First-principles data

Crystal  Space group  Functional  Result
PbSnI4  No. 26  DFT (r2SCAN)  me* 0.39 m_0
CdSb2O6  P-31m  DFT (PBE)  electron effective mass in the lightest direction 0.23 m_0; heaviest principal electron mass 0.26 m_0; conduction-band density of states effective mass 0.23 m_0; vertical energy gap from the conduction band edge to the next band up 3.93 eV; minimum energy separation to the next conduction band for states near the CBM 3.83 eV; hole effective mass in the lightest direction 1.87 m_0